DFT results

MgTiZn$_6$ (P4/mmm), neutral antisite Zn on the Mg sublattice, 32-atom cell | HSE06 hybrid DFT | electronic density of states near the Fermi level (within about 0.4 eV) 0.440 states/eV per atom
F$_4$In$_2$Pb, neutral antisite Pb on the In sublattice in a sheet, 28-atom cell | DFT (PBEsol) (remark: doubtful) | total spin moment per cell 0.333 μB | largest local magnetic moment (spin contribution) 0.036 μB
HfTiS2Se2 (Pm), sheet, 1 layer | DFT-LDA | ionization potential 5.75 eV
P$_4$Ta$_3$Ti (C2) | DFT (PBEsol) | average volume per atom 15.4 Å³ per atom